Computed values

Hf5Ti2C7 in P-1, Zr substituting for Hf (site 3 of 3), 1 in 10
functional: r2SCAN+D3(BJ)
substitution energy: 0.2 eV

V3Mo3Si2 in R32, Al substituting for Si, 1 in 8
functional: PET-MAD-S 1.6 (machine-learned potential)
substitution energy: 0.8 eV

Fe3Al (triiron aluminide) in Fm-3m, cubic, Ag at the Fe position (next to 8 Fe), 1/24 substitution
functional: DFT-PBEsol
substitution energy: 1.7 eV

BiSeI (bismuth selenide iodide) in Pnma, orthorhombic, Te at the I position, 1/8 substitution
functional: DFT-PBEsol
substitution energy: 1.7 eV

In2BAs3 in P3m1, Ga substituting for In (site 4 of 4), 1 in 16
functional: DFT-r2SCAN
substitution energy: -0.4 eV

Ga6 S2 Se1 Te3 in Cm, monoclinic, Al at the Ga position (site 4 of 6), 1/18 substitution
functional: r2SCAN+D3(BJ)
substitution energy: -0.1 eV

NiGa5 in I4/mcm, Mn substituting for Ni, 1 in 4
functional: MACE-MPA-0 (machine-learned potential)
substitution energy: 0.4 eV

SrCaGaSi in Amm2, Na substituting for Ca, 1 in 7
functional: DFT-r2SCAN
substitution energy: 1.1 eV

rhombohedral potassium metaniobate in R3m, rhombohedral, Ag at the Nb position, 1/7 substitution
functional: DFT-HSE06
remark: doubtful: it includes the strain energy of another functional's geometry
substitution energy: 14.5 eV

Mg3 Rh4 V1 in R-3m, rhombohedral, Au at the Rh position (next to 7 Mg, 6 Rh and 1 V), 1/16 substitution
functional: r2SCAN+rVV10
substitution energy: 0.2 eV

rhombohedral Ba2BiTaO6, Zn at the Bi position, 1/4 substitution
functional: DFT-PBEsol
remark: doubtful
substitution energy: 0.2 eV

Au1 Ba1 Cu1 in P-6m2, hexagonal, Li at the Au position, 1/8 substitution
functional: PET-OMat-S (machine-learned potential)
substitution energy: 1.3 eV

P3 Se1 Te4 Y8 in R-3m, rhombohedral, Lu at the Y position (next to 3 P and 3 Te), 1/16 substitution
functional: DFT (LDA)
remark: doubtful: it includes the strain energy of another functional's geometry
substitution energy: 0.3 eV

Zr4NiSn in P4/mcc, Sb substituting for Sn, 1 in 4
functional: DFT-PBEsol
substitution energy: -0.5 eV

Al2WO6 in P42/mnm, V substituting for W, 1 in 4
functional: DFT-PBEsol
substitution energy: 1.7 eV

AgInSe2 (AISe) in R-3m, rhombohedral, Mn at the Ag position, 1/7 substitution
functional: DFT-PBEsol
substitution energy: -0.4 eV

Ag1 Cs2 Nb1 S4 in P-1, triclinic, Pb at the Ag position, 1/4 substitution
functional: DFT (LDA)
remark: doubtful: it includes the strain energy of another functional's geometry
substitution energy: 1.6 eV

orthorhombic calcium metastannate, P at the O position (next to 2 Ca and 2 Sn), 1/24 substitution
functional: DFT-PBEsol
substitution energy: 6.6 eV

ScSiGeTaO8 in I-4m2, Zr substituting for Ta, 1 in 4
functional: DFT-r2SCAN
substitution energy: 0.5 eV

Cs2MnFeC6N6 in I4/mmm, B substituting for C, 1 in 12
functional: DFT-r2SCAN
remark: doubtful: it includes the strain energy of another functional's geometry
substitution energy: -0.5 eV

Cd1 Mg3 O8 Sn2 in C2/m, monoclinic, Al at the Sn position, 1/4 substitution
functional: DFT-r2SCAN
substitution energy: -1.7 eV

AgAlO2 in Pna21, Ca substituting for Ag, 1 in 8
functional: DFT-HSE06
substitution energy: -4.2 eV

Ag4 Te4 Ti1 in I-42m, tetragonal, Bi at the Ti position, 1/4 substitution
functional: DFT-r2SCAN
substitution energy: 3.3 eV

1T-vanadium(IV) selenide, Sn at the vanadium position, 1/9 substitution
functional: r2SCAN+D3(BJ)
remark: not the ground state; doubtful
substitution energy: 3.1 eV

Al2 Ga1 In3 N6 in C2, monoclinic, Mg at the Al position, 1/8 substitution
functional: DFT-HSE06
remark: doubtful: a missing or small moment may come from starting with too little spin, or none
substitution energy: 3.7 eV

chalcopyrite zinc tin diarsenide in I-42d, tetragonal, Sc at the Sn position, 1/10 substitution
functional: DFT-HSE06
remark: doubtful
substitution energy: -0.6 eV

mitrofanovite Pt3Te4 in R-3m, B substituting for Te (site 2 of 2), 1 in 16
functional: DFT (LDA)
remark: doubtful: it includes the strain energy of another functional's geometry
substitution energy: 2.2 eV

hexagonal tungsten mononitride in P-6m2, hexagonal, Ag at the W position, 1/18 substitution
functional: DFT-HSE06
substitution energy: 0.1 eV

stannite-type copper zinc tin selenide, Na at the Sn position, 1/4 substitution
functional: MACE-MPA-0 (machine-learned potential)
substitution energy: 0.4 eV

Ca2 Mg1 O6 Ru1 in C2/m, monoclinic, Li at the Mg position, 1/4 substitution
functional: DFT-r2SCAN
substitution energy: 3.1 eV

Ge3N4 (trigermanium tetranitride) in P31c, trigonal, Rh at the Ge position (site 2 of 2), 1/12 substitution
functional: DFT-HSE06
substitution energy: 4.2 eV

Mg2 S1 Se4 Zn3 in R3m, rhombohedral, Ag at the Mg position (site 2 of 2), 1/8 substitution
functional: DFT-PBEsol
substitution energy: 3.0 eV